Calculated properties

We ran r2SCAN on a (061) slab of orthorhombic intermetallic Fe3Pd8 (space group #65) and found that its surface energy is 1.93 J/m².
When Sc3TiO6 (space group Ia-3) is calculated with r2SCAN+rVV10, the bulk modulus is 191 GPa.
When cubic TaGe32Si31 (space group #215) is calculated with r2SCAN (remark: the magnetic order is undecided), the largest atomic moment is 0.48 μB, the magnetisation is 0.01 T and the lead of parallel spins over the best other order is -1 meV per magnetic atom.
We ran r2SCAN+U on rhombohedral BaNi4O8 (barium nickel oxide) (space group #166) and found that its shear modulus is 46 GPa and its Young's modulus is 119 GPa.
When MgZr(SO4)3 (space group R-3) is calculated with r2SCAN+rVV10, the density is 2.79 g/cm³, the energy above competing phases is -4 meV/atom and the cohesive energy is 5.14 eV/atom.
When orthorhombic ordered Cd0.5Zn0.5Sb (space group #19) is calculated with HSE06, the computed band gap is 0.50 eV.
We ran vdW-DF-cx on rhombohedral RbSnF3 (rubidium tin fluoride) (space group #148) and found that its density is 4.09 g/cm³ and its energy above competing phases is 20 meV/atom.
When NaCa2Cl5 (space group Cmcm) is calculated with r2SCAN+rVV10, the density is 1.97 g/cm³, the energy above competing phases is 51 meV/atom and the cohesive energy is 4.11 eV/atom.
When beta-Mo2HfO8 (space group #15) (face: (0 0 1)) is calculated with a search for surface states (r2SCAN), the computed part of the gap that surface states fill is 0.19 eV, the computed reach of filled surface states into the gap is 0.19 eV and the computed reach of empty surface states into the gap is 0.00 eV.
When triclinic AgGe2Si21O48 (space group #1) is calculated with r2SCAN, the net magnetic moment is 0.01 μB per atom.
We ran r2SCAN on the (111) surface of Co3Ir (space group Pm-3m) and found that its surface energy is 2.24 J/m².
When trigonal Li2WF6 (lithium tungsten fluoride) (space group #162) is calculated with r2SCAN+U, the shear modulus is 33 GPa and the Young's modulus is 85 GPa.
We ran r2SCAN on BiSc3O6 (space group R-3) and found that its depth of the self-trapped hole's level is 1.55 eV and its hole self-trapping energy is 0.625 eV.
When ilmenite-type SnZnO3 (space group #148) is calculated with optB86b-vdW, the formation energy is -1.66 eV per atom.
We ran r2SCAN, from the Fermi surface on tetragonal intermetallic Gd2MgIr2 (space group #127) and found that its mean plasma frequency is 2.34 eV.
We ran HSE06 on rhombohedral VCu3Te3Se (space group #160) and found that its computed band gap is 1.20 eV.